underdense amorphous InGaZnO4 of density 5.24 g/cm³, Zn atom (bonded to 4 O; 3.46 Å from the defect) at an O vacancy (charge +2; the missing O was bonded to 1 In and 2 Ga; nearest metals Ga at 1.9 Å, Ga at 2.0 Å, In at 2.6 Å, In at 3.0 Å and Zn at 3.5 Å) | DFT (r2SCAN) (remark: such values missed their lab check; a learned potential made the glass) | quadrupole coupling C_Q of ⁶⁷Zn: -41.9 MHz | field-gradient asymmetry η: 0.40
amorphous In-Ga-Zn oxide (In:Ga:Zn = 1:1:4), Zn atom (bonded to 4 O at 1.97 to 2.07 Å), defect-free, quenched sample 2 | DFT (r2SCAN) (remark: such values missed their lab check; a learned potential made the glass; the sign means little, as η is near 1) | quadrupole coupling C_Q of ⁶⁷Zn: 16.2 MHz | field-gradient asymmetry η: 0.96
amorphous mixed oxide of indium, gallium and zinc in the atomic proportions 3:1:2, Zn atom (bonded to 4 O at 1.94 to 2.06 Å), pristine, quenched model 7 | LAK on r2SCAN geometries (remark: such values missed their lab check; a learned potential made the glass) | quadrupole coupling C_Q of ⁶⁷Zn: 14.7 MHz